DFT results

Calculations on RbNTeO3F4 (space group P-1) with r2SCAN meta-GGA yield a ΔHf of -1.7 eV/atom.